{"formula": "C16H13Br2ClN2O3", "sg": "P21", "xc": "r²SCAN+rVV10", "E_form [eV/atom]": -0.18}